| formula | space group | method | result |
|---|---|---|---|
| Y4SnTeSe2 | #10 | hybrid DFT (HSE06) | calculated band gap 0.00 eV |
| CaRhSn | #189 | DFT (r2SCAN) | mean Bader basin volume (Ca) 13.5 Å³; mean Bader basin volume (Rh) 26.3 Å³; mean Bader basin volume (Sn) 24.5 Å³ |